According to r2SCAN+U, Fe5O(PO4)3 (P21/m) has a shear modulus of 36 GPa and a Young's modulus of 96 GPa.
At the r2SCAN level, orthorhombic LiTaO3 (Pnma, no. 62) shows a shear modulus of 77 GPa and a Young's modulus of 179 GPa. In the lab, LiTaO3 (R3c) shows a Young's modulus of 200 GPa (approximate value). In the lab, LiTaO3 (trigonal, R3c) shows a shear modulus of 92.02 GPa (298 K, Hill average of measured adiabatic single-crystal elastic constants).